Task: estimate the MACE-MPA-0 (machine-learned potential) result for V₂PdCu in P4/mmm, No. 123.
Answer: bulk modulus 166 GPa